Computed values

Ca2SnZrO6 (Fm-3m) (at 15 GPa) was studied in PET-MAD-S 1.6+D3(BJ) (machine-learned potential), where its lowest optical phonon at the zone centre (negative if imaginary) equals -277.4 cm⁻¹.